Calculated properties

1. Zn3Ni2V (No. 123): DFT (PBEsol) average volume per atom 12 A^3/atom
2. Sc2MgB6 (No. 191): DFT (PBEsol) average volume per atom 10 A^3/atom
3. AgPd3Te (No. 11): DFT (PBEsol) average volume per atom 17 A^3/atom
4. GaMnB (No. 65): DFT (PBEsol) average volume per atom 11 A^3/atom
5. Hg3Mg2SSe4 (No. 8): DFT (PBEsol) average volume per atom 27 A^3/atom
6. CdSc2 (No. 69): DFT (PBEsol) average volume per atom 22 A^3/atom
7. Cu2MgI4 (No. 121): GFN1-xTB (tight binding) average volume per atom 33 A^3/atom
8. Co6VMn2Ge3 (No. 71): DFT (PBEsol) average volume per atom 11 A^3/atom